Relaxed structures from a DFT study of OC(O)CCO adsorbed on Ir(100)

They can include metastable forms and reference structures, such as a clean host or a free molecule. Learned potentials proposed many of the starting structures, and made any amorphous part.

A slab (C3Ir80O3), relaxed in rev-vdW-DF2 with the first 48 atoms held:
86
Lattice="10.9144 0 0 0 10.9144 0 0 0 25" pbc="T T F"
Ir 0 0 6
Ir 2.729 0 6
Ir 5.457 0 6
Ir 8.186 0 6
Ir 0 2.729 6
Ir 2.729 2.729 6
Ir 5.457 2.729 6
Ir 8.186 2.729 6
Ir 0 5.457 6
Ir 2.729 5.457 6
Ir 5.457 5.457 6
Ir 8.186 5.457 6
Ir 0 8.186 6
Ir 2.729 8.186 6
Ir 5.457 8.186 6
Ir 8.186 8.186 6
Ir 1.364 1.364 7.929
Ir 4.093 1.364 7.929
Ir 6.822 1.364 7.929
Ir 9.55 1.364 7.929
Ir 1.364 4.093 7.929
Ir 4.093 4.093 7.929
Ir 6.822 4.093 7.929
Ir 9.55 4.093 7.929
Ir 1.364 6.822 7.929
Ir 4.093 6.822 7.929
Ir 6.822 6.822 7.929
Ir 9.55 6.822 7.929
Ir 1.364 9.55 7.929
Ir 4.093 9.55 7.929
Ir 6.822 9.55 7.929
Ir 9.55 9.55 7.929
Ir 0 0 9.859
Ir 2.729 0 9.859
Ir 5.457 0 9.859
Ir 8.186 0 9.859
Ir 0 2.729 9.859
Ir 2.729 2.729 9.859
Ir 5.457 2.729 9.859
Ir 8.186 2.729 9.859
Ir 0 5.457 9.859
Ir 2.729 5.457 9.859
Ir 5.457 5.457 9.859
Ir 8.186 5.457 9.859
Ir 0 8.186 9.859
Ir 2.729 8.186 9.859
Ir 5.457 8.186 9.859
Ir 8.186 8.186 9.859
Ir 9.562 1.35 11.829
Ir 1.365 1.369 11.826
Ir 4.085 1.355 11.822
Ir 6.823 1.365 11.808
Ir 1.363 4.096 11.806
Ir 4.101 4.094 11.8
Ir 6.821 4.092 11.809
Ir 9.541 4.093 11.802
Ir 1.365 6.821 11.827
Ir 4.091 6.827 11.815
Ir 6.82 6.824 11.817
Ir 9.549 6.827 11.813
Ir 6.821 9.544 11.813
Ir 1.363 9.553 11.835
Ir 4.072 9.552 11.836
Ir 9.564 9.553 11.834
Ir 5.482 0.004 13.634
Ir 8.163 0.002 13.639
Ir 5.46 2.734 13.633
Ir 8.184 2.732 13.635
Ir 10.91 2.745 13.627
Ir 2.735 2.755 13.626
Ir 2.739 5.441 13.629
Ir 8.178 5.45 13.633
Ir 10.913 5.428 13.629
Ir 5.458 5.454 13.634
Ir 5.456 8.181 13.638
Ir 8.172 8.178 13.639
Ir 2.816 0.033 13.692
Ir 10.843 0.022 13.703
Ir 2.774 8.174 13.727
Ir 10.842 8.149 13.769
C 1.438 8.445 15.252
O 1.408 10.871 15.26
C 0.568 7.429 15.706
C 1.497 9.718 16.044
O 0.148 6.749 16.581
O 1.623 9.793 17.233

A slab (C3Ir80O3), relaxed in rev-vdW-DF2 with the first 48 atoms held:
86
Lattice="10.9144 0 0 0 10.9144 0 0 0 25" pbc="T T F"
Ir 0 0 6
Ir 2.729 0 6
Ir 5.457 0 6
Ir 8.186 0 6
Ir 0 2.729 6
Ir 2.729 2.729 6
Ir 5.457 2.729 6
Ir 8.186 2.729 6
Ir 0 5.457 6
Ir 2.729 5.457 6
Ir 5.457 5.457 6
Ir 8.186 5.457 6
Ir 0 8.186 6
Ir 2.729 8.186 6
Ir 5.457 8.186 6
Ir 8.186 8.186 6
Ir 1.364 1.364 7.929
Ir 4.093 1.364 7.929
Ir 6.822 1.364 7.929
Ir 9.55 1.364 7.929
Ir 1.364 4.093 7.929
Ir 4.093 4.093 7.929
Ir 6.822 4.093 7.929
Ir 9.55 4.093 7.929
Ir 1.364 6.822 7.929
Ir 4.093 6.822 7.929
Ir 6.822 6.822 7.929
Ir 9.55 6.822 7.929
Ir 1.364 9.55 7.929
Ir 4.093 9.55 7.929
Ir 6.822 9.55 7.929
Ir 9.55 9.55 7.929
Ir 0 0 9.859
Ir 2.729 0 9.859
Ir 5.457 0 9.859
Ir 8.186 0 9.859
Ir 0 2.729 9.859
Ir 2.729 2.729 9.859
Ir 5.457 2.729 9.859
Ir 8.186 2.729 9.859
Ir 0 5.457 9.859
Ir 2.729 5.457 9.859
Ir 5.457 5.457 9.859
Ir 8.186 5.457 9.859
Ir 0 8.186 9.859
Ir 2.729 8.186 9.859
Ir 5.457 8.186 9.859
Ir 8.186 8.186 9.859
Ir 1.363 1.364 11.81
Ir 4.098 1.364 11.811
Ir 6.82 1.364 11.817
Ir 9.55 1.364 11.815
Ir 1.376 4.104 11.828
Ir 4.093 4.112 11.837
Ir 6.817 4.094 11.817
Ir 9.55 4.084 11.804
Ir 1.358 6.822 11.826
Ir 4.089 6.822 11.831
Ir 6.823 6.822 11.823
Ir 9.549 6.822 11.806
Ir 1.376 9.539 11.828
Ir 4.093 9.531 11.837
Ir 6.817 9.549 11.817
Ir 9.55 9.559 11.804
Ir 2.726 0.024 13.639
Ir 5.463 0.009 13.641
Ir 8.189 0.002 13.637
Ir 10.911 0.002 13.636
Ir 2.726 2.704 13.639
Ir 5.463 2.719 13.641
Ir 8.189 2.727 13.637
Ir 10.911 2.726 13.636
Ir 8.203 5.453 13.627
Ir 10.892 5.453 13.63
Ir 8.203 8.19 13.627
Ir 10.892 8.19 13.63
Ir 2.705 5.38 13.695
Ir 5.476 5.417 13.712
Ir 5.476 8.226 13.712
Ir 2.706 8.263 13.695
O 2.803 6.822 15.27
C 5.228 6.822 15.285
C 3.932 6.821 16.062
C 6.343 6.82 16.085
O 7.206 6.82 16.85
O 3.851 6.82 17.261

A slab (C3Ir80O3), relaxed in rev-vdW-DF2 with the first 48 atoms held:
86
Lattice="10.9144 0 0 0 10.9144 0 0 0 25" pbc="T T F"
Ir 0 0 6
Ir 2.729 0 6
Ir 5.457 0 6
Ir 8.186 0 6
Ir 0 2.729 6
Ir 2.729 2.729 6
Ir 5.457 2.729 6
Ir 8.186 2.729 6
Ir 0 5.457 6
Ir 2.729 5.457 6
Ir 5.457 5.457 6
Ir 8.186 5.457 6
Ir 0 8.186 6
Ir 2.729 8.186 6
Ir 5.457 8.186 6
Ir 8.186 8.186 6
Ir 1.364 1.364 7.929
Ir 4.093 1.364 7.929
Ir 6.822 1.364 7.929
Ir 9.55 1.364 7.929
Ir 1.364 4.093 7.929
Ir 4.093 4.093 7.929
Ir 6.822 4.093 7.929
Ir 9.55 4.093 7.929
Ir 1.364 6.822 7.929
Ir 4.093 6.822 7.929
Ir 6.822 6.822 7.929
Ir 9.55 6.822 7.929
Ir 1.364 9.55 7.929
Ir 4.093 9.55 7.929
Ir 6.822 9.55 7.929
Ir 9.55 9.55 7.929
Ir 0 0 9.859
Ir 2.729 0 9.859
Ir 5.457 0 9.859
Ir 8.186 0 9.859
Ir 0 2.729 9.859
Ir 2.729 2.729 9.859
Ir 5.457 2.729 9.859
Ir 8.186 2.729 9.859
Ir 0 5.457 9.859
Ir 2.729 5.457 9.859
Ir 5.457 5.457 9.859
Ir 8.186 5.457 9.859
Ir 0 8.186 9.859
Ir 2.729 8.186 9.859
Ir 5.457 8.186 9.859
Ir 8.186 8.186 9.859
Ir 1.365 1.362 11.813
Ir 4.091 1.361 11.809
Ir 6.823 1.37 11.837
Ir 9.556 1.364 11.812
Ir 1.359 4.097 11.805
Ir 4.084 4.098 11.793
Ir 6.828 4.083 11.817
Ir 9.542 4.076 11.822
Ir 1.363 6.824 11.807
Ir 4.103 6.838 11.826
Ir 6.819 6.818 11.824
Ir 9.537 6.835 11.829
Ir 4.112 9.548 11.831
Ir 6.821 9.544 11.824
Ir 9.543 9.542 11.818
Ir 1.368 9.555 11.81
Ir 0.014 0.004 13.633
Ir 2.73 0.004 13.635
Ir 0.024 2.735 13.634
Ir 2.724 2.735 13.628
Ir 5.419 2.754 13.62
Ir 5.45 5.437 13.628
Ir 0.004 5.456 13.635
Ir 2.725 5.453 13.632
Ir 8.187 5.458 13.63
Ir 0.024 8.185 13.638
Ir 2.705 8.184 13.635
Ir 5.397 0.008 13.723
Ir 8.201 2.809 13.715
Ir 5.378 8.165 13.704
Ir 8.253 8.168 13.698
Ir 8.267 10.911 13.752
O 6.783 8.29 15.284
C 6.746 10.708 15.25
C 7.592 0.919 15.403
O 7.83 2.007 15.921
C 6.789 9.456 16.061
O 6.823 9.393 17.258

A slab (C3Ir80O3), relaxed in rev-vdW-DF2 with the first 48 atoms held:
86
Lattice="10.9144 0 0 0 10.9144 0 0 0 25" pbc="T T F"
Ir 0 0 6
Ir 2.729 0 6
Ir 5.457 0 6
Ir 8.186 0 6
Ir 0 2.729 6
Ir 2.729 2.729 6
Ir 5.457 2.729 6
Ir 8.186 2.729 6
Ir 0 5.457 6
Ir 2.729 5.457 6
Ir 5.457 5.457 6
Ir 8.186 5.457 6
Ir 0 8.186 6
Ir 2.729 8.186 6
Ir 5.457 8.186 6
Ir 8.186 8.186 6
Ir 1.364 1.364 7.929
Ir 4.093 1.364 7.929
Ir 6.822 1.364 7.929
Ir 9.55 1.364 7.929
Ir 1.364 4.093 7.929
Ir 4.093 4.093 7.929
Ir 6.822 4.093 7.929
Ir 9.55 4.093 7.929
Ir 1.364 6.822 7.929
Ir 4.093 6.822 7.929
Ir 6.822 6.822 7.929
Ir 9.55 6.822 7.929
Ir 1.364 9.55 7.929
Ir 4.093 9.55 7.929
Ir 6.822 9.55 7.929
Ir 9.55 9.55 7.929
Ir 0 0 9.859
Ir 2.729 0 9.859
Ir 5.457 0 9.859
Ir 8.186 0 9.859
Ir 0 2.729 9.859
Ir 2.729 2.729 9.859
Ir 5.457 2.729 9.859
Ir 8.186 2.729 9.859
Ir 0 5.457 9.859
Ir 2.729 5.457 9.859
Ir 5.457 5.457 9.859
Ir 8.186 5.457 9.859
Ir 0 8.186 9.859
Ir 2.729 8.186 9.859
Ir 5.457 8.186 9.859
Ir 8.186 8.186 9.859
Ir 1.357 1.364 11.809
Ir 4.085 1.387 11.802
Ir 6.823 1.373 11.808
Ir 9.541 1.37 11.821
Ir 1.363 4.094 11.813
Ir 4.115 4.086 11.848
Ir 6.82 4.1 11.84
Ir 9.528 4.07 11.847
Ir 1.372 6.818 11.817
Ir 4.091 6.819 11.825
Ir 6.811 6.831 11.835
Ir 9.555 6.811 11.807
Ir 1.367 9.545 11.816
Ir 4.092 9.53 11.81
Ir 6.829 9.539 11.805
Ir 9.562 9.543 11.796
Ir 2.71 0 13.622
Ir 5.361 0.018 13.616
Ir 0.014 2.724 13.641
Ir 2.708 2.73 13.639
Ir 0.002 5.458 13.639
Ir 2.73 5.462 13.642
Ir 8.189 5.468 13.642
Ir 0.008 8.18 13.631
Ir 2.732 8.187 13.645
Ir 8.228 8.169 13.631
Ir 10.909 10.906 13.629
Ir 5.402 2.721 13.705
Ir 8.234 2.7 13.72
Ir 5.458 5.484 13.657
Ir 8.233 10.874 13.675
Ir 5.529 8.271 13.76
C 6.774 10.784 15.108
O 6.819 2.33 15.276
C 6.281 9.428 15.491
C 6.757 1.078 15.996
O 6.035 8.931 16.556
O 6.696 1.11 17.189

A slab (C3Ir80O3), relaxed in rev-vdW-DF2 with the first 48 atoms held:
86
Lattice="10.9144 0 0 0 10.9144 0 0 0 25" pbc="T T F"
Ir 0 0 6
Ir 2.729 0 6
Ir 5.457 0 6
Ir 8.186 0 6
Ir 0 2.729 6
Ir 2.729 2.729 6
Ir 5.457 2.729 6
Ir 8.186 2.729 6
Ir 0 5.457 6
Ir 2.729 5.457 6
Ir 5.457 5.457 6
Ir 8.186 5.457 6
Ir 0 8.186 6
Ir 2.729 8.186 6
Ir 5.457 8.186 6
Ir 8.186 8.186 6
Ir 1.364 1.364 7.929
Ir 4.093 1.364 7.929
Ir 6.822 1.364 7.929
Ir 9.55 1.364 7.929
Ir 1.364 4.093 7.929
Ir 4.093 4.093 7.929
Ir 6.822 4.093 7.929
Ir 9.55 4.093 7.929
Ir 1.364 6.822 7.929
Ir 4.093 6.822 7.929
Ir 6.822 6.822 7.929
Ir 9.55 6.822 7.929
Ir 1.364 9.55 7.929
Ir 4.093 9.55 7.929
Ir 6.822 9.55 7.929
Ir 9.55 9.55 7.929
Ir 0 0 9.859
Ir 2.729 0 9.859
Ir 5.457 0 9.859
Ir 8.186 0 9.859
Ir 0 2.729 9.859
Ir 2.729 2.729 9.859
Ir 5.457 2.729 9.859
Ir 8.186 2.729 9.859
Ir 0 5.457 9.859
Ir 2.729 5.457 9.859
Ir 5.457 5.457 9.859
Ir 8.186 5.457 9.859
Ir 0 8.186 9.859
Ir 2.729 8.186 9.859
Ir 5.457 8.186 9.859
Ir 8.186 8.186 9.859
Ir 1.35 1.378 11.825
Ir 4.092 1.357 11.799
Ir 6.831 1.373 11.817
Ir 1.359 4.081 11.83
Ir 4.097 4.101 11.81
Ir 6.839 4.092 11.833
Ir 9.556 4.092 11.847
Ir 1.363 6.813 11.81
Ir 4.093 6.819 11.814
Ir 6.818 6.821 11.808
Ir 9.546 6.822 11.822
Ir 1.372 9.549 11.801
Ir 4.093 9.545 11.805
Ir 6.814 9.547 11.8
Ir 9.55 9.553 11.803
Ir 9.549 1.39 11.858
Ir 2.763 2.724 13.63
Ir 5.422 2.724 13.626
Ir 2.739 5.462 13.636
Ir 5.466 5.462 13.637
Ir 0.004 8.216 13.623
Ir 2.735 8.191 13.631
Ir 5.455 8.188 13.633
Ir 8.176 8.194 13.628
Ir 0.005 10.888 13.628
Ir 2.733 10.908 13.632
Ir 5.452 10.906 13.631
Ir 8.179 10.876 13.628
Ir 0.096 2.678 13.74
Ir 8.081 2.666 13.724
Ir 8.149 5.48 13.73
Ir 0.069 5.53 13.779
C 9.454 4.946 15.199
C 9.5 3.494 15.58
C 10.422 5.856 15.746
O 8.378 2.864 15.763
O 10.644 2.904 15.778
O 10.822 6.426 16.706
